First-principles data

When a SrTiO3-based perovskite alloy with 6 Ba on the Sr sublattice and 6 Hf on the Ti sublattice per 8 formula units (single special quasi-random structure, zero-stress relaxed, space group Cm (No. 8), pseudocubic axes with a ≤ b ≤ c, monodomain, 0 K, constant-strain conditions) is calculated with DFT-LDA (remark: not checked against measurements; the cell is polar, so this may be a frozen ferroelectric's response; omits the quantum motion that keeps real SrTiO3 non-polar), the effective k value along b over ±1 MV/cm is 55.9, the P_ind along b (E = 1 MV/cm, stiffer sense) is 4.66 μC cm⁻², the stored energy density ∫E dP from 0 to 1 MV/cm along b, on the stiffer side of the P–E curve is 2.28 J/cm³, the b-axis polarization induced by a 1 MV/cm field of the softer polarity is 5.05 μC cm⁻² and the ESD at 1 MV/cm along b (softer bias polarity) is 2.54 J/cm³.
When rutile-type TiO2 with 1 substitutional Y on the Ti sublattice and 1 interstitial Li per 16-formula-unit cell (energetically most favorable arrangement found, no external stress, P1 space group, axes of the rutile parent cell with a ≤ b, single-domain fixed-cell response at 0 K) is calculated with DFT-LDA (remark: the same calculation in r2SCAN+rVV10 missed its lab check; the rutile cell can't hold a distortion that may lower it; undoped rutile TiO2 comes out much too soft), the effective dielectric constant along the c axis over a ±1 MV/cm field range is 187, the ΔPc at 1 MV/cm (E ∥ c, stiffer sense) is 16.08 μC cm⁻², the stored energy density U for a 1 MV/cm field in the less polarizable sense of the c axis is 7.76 J/cm³, the field-induced polarisation along c at 1 MV/cm, softer sense is 16.84 μC cm⁻² and the ESD at 1 MV/cm (along c, softer polarity) is 8.12 J/cm³.
We ran r2SCAN+rVV10 with PBEsol's Born charges and ε∞ on rock-salt MgO with 2 Zn for Mg in 16 formula units (one quasi-random cell, stress-free, space group Fmmm, pseudocubic axes a ≤ b ≤ c, single domain at 0 K and fixed strain) (remark: not checked against measurements; r2SCAN+rVV10 misses the rise in permittivity seen in real (Be,Mg)O films) and found that its effective dielectric constant along the c axis over a ±1 MV/cm field range is 10.5, its c-axis induced polarization at E = 1 MV/cm is 0.84 μC cm⁻² and its stored energy density U under an electric field of 1 MV/cm along c is 0.42 J/cm³.
When perovskite CaTiO3 with 1 Ti replaced by Ce in a supercell of 8 formula units (σ = 0, P1, pseudocubic a ≤ b ≤ c, monodomain, 0 K, clamped (fixed-strain) response) is calculated with r2SCAN+rVV10 with PBEsol's Born charges and ε∞ (remark: this method missed its lab check; seems to include a switch that may be irreversible; the cell is polar, so this may be a frozen ferroelectric's response; r2SCAN+rVV10 overestimates undoped CaTiO3's permittivity), the effective dielectric constant along the a axis over a ±1 MV/cm field range is 118, the a-axis polarisation induced by a field of 1 MV/cm in the less polarisable sense is 6.58 μC cm⁻², the capacitive energy density at an a-axis electric field of 1 MV/cm with the stiffer polarity is 3.41 J/cm³, the change in a-axis polarization from 0 to 1 MV/cm for the field polarity with the larger response is 14.13 μC cm⁻² and the stored energy density at 1 MV/cm along a (softer field polarity) is 3.45 J/cm³.
We ran DFT-LDA on a (100) superlattice of anatase TiO2 and HfO2 (3 and 1 cation planes in turn, stress-free, space group P21/m, the ideal anatase cell's axes, single domain at 0 K and fixed strain) (remark: the same calculation in r2SCAN+rVV10 missed its lab check) and found that its k value normal to the layers between fields of ±1 MV/cm is 66.5, its out-of-plane ΔP at E = 1 MV/cm is 5.80 μC cm⁻² and its energy storage density at 1 MV/cm perpendicular to the layers is 2.79 J/cm³.
When 16-formula-unit rock-salt MgO supercell with 2 Sc_Mg and 2 N_O (lowest arrangement found, stress-free, space group Fmmm, pseudocubic axes a ≤ b ≤ c, single domain at 0 K and fixed strain) is calculated with DFT-LDA (remark: not checked against measurements; r2SCAN+rVV10 misses the rise in permittivity seen in real (Be,Mg)O films), the effective dielectric constant along the c axis over a ±1 MV/cm field range is 12.2, the c-axis induced polarization at E = 1 MV/cm is 0.99 μC cm⁻² and the stored energy density U under an electric field of 1 MV/cm along c is 0.50 J/cm³.
We ran DFT-LDA on a (110)-oriented SrTiO3/SrHfO3 perovskite superlattice (1/3 stacking of cation planes, stress-free, space group P21, pseudocubic axes a ≤ b, single domain, 0 K, fixed strain) (remark: not checked against measurements; the cell is polar, so this may be a frozen ferroelectric's response; omits the quantum motion that keeps real SrTiO3 non-polar) and found that its k value normal to the layers between fields of ±1 MV/cm is 37.1, its out-of-plane ΔP at E = 1 MV/cm is 3.19 μC cm⁻² and its energy storage density at 1 MV/cm perpendicular to the layers is 1.59 J/cm³.
We ran DFT (PBEsol) on perovskite BaZrO3 with 6 Zr replaced by Sn in a supercell of 8 formula units (one SQS supercell relaxed to zero stress, P4/mmm symmetry, apc ≤ bpc ≤ cpc, monodomain, fixed-strain response at T = 0 K) (remark: not checked against measurements; its symmetry isn't settled) and found that its effective dielectric constant along the c axis over a ±1 MV/cm field range is 26.5, its c-axis induced polarization at E = 1 MV/cm is 2.25 μC cm⁻² and its stored energy density U under an electric field of 1 MV/cm along c is 1.13 J/cm³.
We ran DFT-LDA on a BaTiO3-based perovskite alloy with 4 Na on the Ba sublattice and 4 Ta on the Ti sublattice per 8 formula units (single SQS, unstressed, space group Cc (No. 9), a ≤ b ≤ c (pseudocubic), single-domain, T = 0 K, strain held fixed) (remark: the same calculation in r2SCAN+rVV10 missed its lab check; seems to include a switch that may be irreversible; the cell is polar, so this may be a frozen ferroelectric's response) and found that its effective dielectric constant along the a axis over a ±1 MV/cm field range is 192, its a-axis polarisation induced by a field of 1 MV/cm in the less polarisable sense is 9.67 μC cm⁻², its capacitive energy density at an a-axis electric field of 1 MV/cm with the stiffer polarity is 4.53 J/cm³, its change in a-axis polarization from 0 to 1 MV/cm for the field polarity with the larger response is 24.08 μC cm⁻² and its stored energy density at 1 MV/cm along a (softer field polarity) is 8.19 J/cm³.
We ran DFT (PBEsol) on rutile TiO2 with 1 In for Ti and 1 V for Ti in 16 formula units (lowest arrangement found, stress-free, space group Cm, the ideal rutile cell's axes a ≤ b, single domain at 0 K and fixed strain) (remark: the same calculation in r2SCAN+rVV10 missed its lab check; seems to include a switch that may be irreversible; the cell is polar, so this may be a frozen ferroelectric's response; undoped rutile TiO2 comes out much too soft) and found that its effective dielectric constant along the c axis over a ±1 MV/cm field range is 253, its ΔPc at 1 MV/cm (E ∥ c, stiffer sense) is 12.32 μC cm⁻², its stored energy density U for a 1 MV/cm field in the less polarizable sense of the c axis is 5.43 J/cm³, its field-induced polarisation along c at 1 MV/cm, softer sense is 32.29 μC cm⁻² and its ESD at 1 MV/cm (along c, softer polarity) is 13.22 J/cm³.
When perovskite-phase SrZrO3 with 2 tantalum substituted for zirconium and 1 strontium vacancy for every 8 formula units (stress-free P1 cell, most stable ordering found, pseudocubic frame with a ≤ b ≤ c, single-domain state at 0 K, strain held fixed) is calculated with DFT-LDA (remark: not checked against measurements; the cell is polar, so this may be a frozen ferroelectric's response), the effective k value along b over ±1 MV/cm is 39.8, the P_ind along b (E = 1 MV/cm, stiffer sense) is 3.43 μC cm⁻², the stored energy density ∫E dP from 0 to 1 MV/cm along b, on the stiffer side of the P–E curve is 1.73 J/cm³, the b-axis polarization induced by a 1 MV/cm field of the softer polarity is 3.44 μC cm⁻² and the ESD at 1 MV/cm along b (softer bias polarity) is 1.72 J/cm³.
We ran DFT-LDA on perovskite-phase CaTiO3 with 1 tungsten substituted for titanium and 1 calcium vacancy for every 8 formula units (stress-free P1 cell, most stable ordering found, pseudocubic frame with a ≤ b ≤ c, single-domain state at 0 K, strain held fixed) (remark: the same calculation in r2SCAN+rVV10 missed its lab check; the perovskite cell's tilts and polarity may come from its cation order; the cell is polar, so this may be a frozen ferroelectric's response; r2SCAN+rVV10 overestimates undoped CaTiO3's permittivity) and found that its effective k value along b over ±1 MV/cm is 127, its P_ind along b (E = 1 MV/cm, stiffer sense) is 8.65 μC cm⁻², its stored energy density ∫E dP from 0 to 1 MV/cm along b, on the stiffer side of the P–E curve is 3.94 J/cm³, its b-axis polarization induced by a 1 MV/cm field of the softer polarity is 13.68 μC cm⁻² and its ESD at 1 MV/cm along b (softer bias polarity) is 7.02 J/cm³.